Within DFT (r2SCAN), a (10-11)-oriented surface of rubidium erbium sulfide RbErS₂ (R-3m, rhombohedral) is found to have a surface formation energy of 0.56 J/m². Within DFT (r2SCAN), a (10-1)-oriented surface of LiGdAg₃Ir₃(SO₄)₈ (P-1, triclinic) is found to have a surface formation energy of 0.56 J/m². A (110)-oriented surface of Cu₂SiSe₃ (Cmc2₁, orthorhombic) was studied in r²SCAN+rVV10, where its surface formation energy equals 0.48 J/m². A (101)-oriented surface of Mo-Be compound MoBe₂ (I4/mmm, tetragonal) was studied in DFT (r2SCAN), where its surface formation energy equals 2.39 J/m². Within DFT (r2SCAN), a (310)-oriented surface of zirconium molybdenum germanide Zr₄MoGe₃ (I4/mcm, tetragonal) is found to have a surface formation energy of 1.96 J/m². Within DFT (r2SCAN), a (101)-oriented surface of scandium rhodium boride ScRhB₂ (Pnma, orthorhombic) is found to have a surface formation energy of 2.24 J/m². Within r²SCAN+rVV10, a (110)-oriented surface of chalcopyrite silver gallium telluride is found to have a surface formation energy of 0.40 J/m². A (001)-oriented surface of zirconium ruthenium nitride Zr₁₀Ru₃N₆ (I4/mmm, tetragonal) was studied in DFT (r2SCAN), where its surface formation energy equals 1.44 J/m². Within DFT (r2SCAN), a (100)-oriented surface of silver gold scandium oxide AgAu₃Sc₄O₈ (P2/m, monoclinic) is found to have a surface formation energy of 0.86 J/m². Within DFT (r2SCAN), a (103)-oriented surface of molybdenum monocarbide (MoC) (I4₁md, tetragonal) is found to have a surface formation energy of 3.48 J/m². A (110)-oriented surface of wurtz-stannite Ag₂CdGeS₄ was studied in r²SCAN+rVV10, where its surface formation energy equals 0.41 J/m². The (102) surface of CeTaC2 (Pnma) was studied in DFT (r2SCAN), where its surface formation energy equals 1.87 J/m². Within r²SCAN+rVV10, a (001)-oriented surface of Zn₇GeF₁₆ (Pm, monoclinic) is found to have a surface formation energy of 0.54 J/m². The (100) surface of Mn3Co20B6 (Fm-3m) was studied in DFT (r2SCAN), where its surface formation energy equals 2.62 J/m². A (20-23)-oriented surface of lanthanum palladium antimonide LaPdSb (P6₃mc, hexagonal) was studied in DFT (r2SCAN), where its surface formation energy equals 1.02 J/m². Within r²SCAN+rVV10, a (103)-oriented surface of lanthanum yttrium selenide LaYSe₃ (Fddd, orthorhombic) is found to have a surface formation energy of 0.57 J/m². Within DFT (r2SCAN), a (111)-oriented surface of ordered Na₀.₅Li₀.₅CaLuSiO₄F₂ (Fdd2, orthorhombic) (remark: may be polar) is found to have a surface formation energy of 1.23 J/m². Within DFT (PBEsol), a (11-20)-oriented surface of Zr-W-Re compound Zr₄W₃Re₅ (R-3m, rhombohedral) is found to have a surface formation energy of 3.14 J/m². A (110)-oriented surface of Ba₃₈LaMoBi₁₆O₁₆ (I4/mmm, tetragonal) was studied in r²SCAN+rVV10, where its surface formation energy equals 0.57 J/m². A (110)-oriented surface of double perovskite cesium sodium bismuth chloride (alternative termination) was studied in r²SCAN+rVV10 (remark: may be polar), where its surface formation energy equals 0.79 J/m². Within DFT (r2SCAN), a (110)-oriented surface of Ta-Ga-Al compound TaGa₂Al (I-4m2, tetragonal) is found to have a surface formation energy of 1.59 J/m². A (110)-oriented surface of Mg-Au-Ga compound MgAuGa (F-43m, cubic) was studied in DFT (r2SCAN), where its surface formation energy equals 0.94 J/m². Within DFT (r2SCAN), the (01-12) surface of Mg3V2O8 (R-3m) is found to have a surface formation energy of 1.23 J/m². A (110)-oriented surface of Ta-Ni-Rh-Be compound Ta₂NiRhBe₂ (Cmcm, orthorhombic) (NM calculation) was studied in DFT (r2SCAN), where its surface formation energy equals 2.50 J/m². A (110)-oriented surface of yttrium cobalt oxide Y₂Co₂O₇ (Fd-3m, cubic) was studied in DFT (r2SCAN), where its surface formation energy equals 1.36 J/m². A (100)-oriented surface of orthorhombic perovskite gadolinium orthogallate was studied in DFT (r2SCAN), where its surface formation energy equals 1.38 J/m². A (230)-oriented surface of silver zinc aluminum oxide AgZn₂AlO₄ (Pmn2₁, orthorhombic) was studied in DFT (r2SCAN), where its surface formation energy equals 0.90 J/m². A (101)-oriented surface of Ti-Hg-Ga compound TiHgGa₂ (P4/mmm, tetragonal) was studied in DFT (r2SCAN), where its surface formation energy equals 0.92 J/m². A (110)-oriented surface of Th-Ni-Bi compound Th₂Ni₂Bi (P4/mbm, tetragonal) (NM calculation) was studied in DFT (r2SCAN), where its surface formation energy equals 1.03 J/m². Within DFT (r2SCAN), a (043)-oriented surface of vanadium beryllium silicide V₃Be₂Si (Cmcm, orthorhombic) is found to have a surface formation energy of 3.07 J/m². Within DFT (r2SCAN), a (131)-oriented surface of Ta-W-Ni compound Ta₃WNi₂ (Fmm2, orthorhombic) (NM calculation) is found to have a surface formation energy of 2.90 J/m². A (001)-oriented surface of lithium calcium arsenide LiCaAs (Pnma, orthorhombic) was studied in r²SCAN+rVV10, where its surface formation energy equals 1.00 J/m².